First-principles data

compound  case  functional  remark  result
α-cristobalite SiO2(101) with 4.9 single silanols per nm²  reaction O-H* + HfCp(NMe2)3 → O-Hf(C5H5)(NMe2)2* + HNMe2 (HfCp(NMe2)3 = (cyclopentadienyl)tris(dimethylamido)hafnium), 1.63 nm² cell, gas at 10 Pa  transition-state theory on HSE06-D3(BJ)//r2SCAN+rVV10  r2SCAN+rVV10 missed its lab check on sticking probabilities; a lower path may exist  log10 of the net rate per site in s⁻¹, ignoring competing reactions (150 °C) 4.1; log10 of the net rate per site in s⁻¹, ignoring competing reactions (250 °C) 4.1; log10 of the net rate per site in s⁻¹, ignoring competing reactions (350 °C) 4.0; log10 of the net rate per site in s⁻¹, ignoring competing reactions (450 °C) 3.8
amorphous HfO₂ with 6.7 OH per 100 Å² of surface  reaction O-[C2H6ClSi]* + HfCl4 → O-HfCl3* + [C2H6ClSi]Cl at a full inhibitor layer of dichlorodimethylsilane (bound by SiMe2Cl2 + H* → SiC2H6Cl* + HCl; 3.3 per nm²), surface cell area 1.19 nm², p = 10 Pa  transition-state theory on r2SCAN+rVV10  not checked against measurements; from a constrained structure, not a true saddle; one patch of a glass that a learned potential made; with estimated vibrations  log10 of the prefactor of the reaction from the adsorbed state in s⁻¹ (250 °C) 13.1; log10 of the rate constant of the reaction from the adsorbed state in s⁻¹ (250 °C) -9.8
TiN(111) with a full monolayer of O at the next-layer N lattice sites and 1/3 ML H bonded to O  bis(ethylbenzene)molybdenum adsorbed, surface cell area 1.62 nm²  r2SCAN+rVV10  -  change in the cell's dipole moment on adsorption (positive if its positive end points outward) 0.50 e Å; change in work function on adsorption -0.56 eV; zero-point correction to the adsorption energy 0.05 eV; harmonic entropy of adsorption (250 °C, 1 bar) -202 J/(mol K)
clean W(110) surface  reaction HfCl4 → HfCl3* + Cl* at a full inhibitor layer of pinacolborane (bound by HBpin → BC6H12O2* + ½ H2; 2.7 per nm²), less one molecule per cell,, surface cell area 1.48 nm²  r2SCAN+rVV10  not checked against measurements; the inhibitors move aside, over an unknown barrier  transition-state energy (relative to the separated reactants) -2.86 eV; activation barrier (from the adsorbed state) 0.20 eV; shift of the transition-state energy by the inhibitor (inhibited less uninhibited surface, each at its best site) 0.16 eV; reaction energy (from the separated reactants to the adsorbed products) -2.87 eV